Simulation summary

HSE06 + spin-orbit coupling gives n-type carriers in Mg2AsN3 (Cmc2_1, no. 36) a max. power factor/τ (T = 300 K) of 2.2 ×10¹⁰ W/(m K² s), a max. power factor/τ (T = 600 K) of 6.1 ×10¹⁰ W/(m K² s) and a max. power factor/τ (T = 900 K) of 11 ×10¹⁰ W/(m K² s).
r2SCAN meta-GGA gives KCuGaF6 (P2_1/c, no. 14) a c_v at 298 K of 0.667 J/g·K.